Simulation summary

| Compound | Symmetry | Functional | Remark | Result |
|---|---|---|---|---|
| Ba2PmUO6 | No. 225 | HSE | 4f levels left out | theoretical smallest direct gap 3.98 eV |
| KRhCdH6 | No. 149 | r²SCAN | - | theoretical smallest direct gap 3.16 eV |
| K2BaPaTe4 | No. 10 | HSE | - | theoretical smallest direct gap 2.03 eV |
| CsTlPb2Br6 | No. 146 | HSE | - | theoretical smallest direct gap 2.96 eV; theoretical band-gap energy (incl. SOC) 1.76 eV; theoretical minimum direct band gap with spin-orbit coupling 1.77 eV |
| CH4LiO3P | No. 14 | HSE | - | theoretical smallest direct gap 7.77 eV; theoretical band-gap energy (incl. SOC) 7.59 eV |
| Cs4AuSF | No. 107 | HSE | - | theoretical smallest direct gap 2.54 eV; theoretical band-gap energy (incl. SOC) 2.36 eV; theoretical minimum direct band gap with spin-orbit coupling 2.47 eV |
| C4H2CdN2O2 | No. 15 | HSE | - | theoretical smallest direct gap 3.14 eV; theoretical band-gap energy (incl. SOC) 3.12 eV |
| ReP2O7 | No. 2 | HSE | - | theoretical smallest direct gap 3.41 eV |
| Ba2AcNbO6 | No. 148 | HSE | - | theoretical smallest direct gap 4.85 eV; theoretical band-gap energy (incl. SOC) 4.61 eV; theoretical minimum direct band gap with spin-orbit coupling 4.65 eV |
| KLiS2O7 | No. 2 | HSE | - | theoretical smallest direct gap 7.76 eV; theoretical band-gap energy (incl. SOC) 7.76 eV |
| Ba3PdAs4 | No. 71 | HSE | - | theoretical smallest direct gap 0.23 eV; theoretical band-gap energy (incl. SOC) 0.20 eV; theoretical minimum direct band gap with spin-orbit coupling 0.24 eV |
| C11H15N5S | P-1 | r2SCAN+rVV10 | - | theoretical smallest direct gap 3.16 eV |
| RbSn2(AsO4)3 | No. 167 | r²SCAN | - | theoretical smallest direct gap 3.05 eV; theoretical band-gap energy (incl. SOC) 3.05 eV |
| KGeIO6 | No. 149 | HSE | - | theoretical smallest direct gap 4.76 eV; theoretical band-gap energy (incl. SOC) 4.65 eV; theoretical minimum direct band gap with spin-orbit coupling 4.76 eV |
| LaNiB3O7 | No. 67 | HSE | - | theoretical smallest direct gap 5.17 eV |
| Ti4O3F9 | No. 5 | HSE | - | theoretical smallest direct gap 0.96 eV |